Calculated properties

- CsKOsO4 (I-4): DFT (PBEsol) theoretical band gap Eg 1.35 eV
- CdGa4P4Se (R3m), on the lattice of CdGa4As4Se: DFT (PBEsol) wavenumber of the lowest-lying optical phonon at the Brillouin zone centre (negative if imaginary) 40.25 1/cm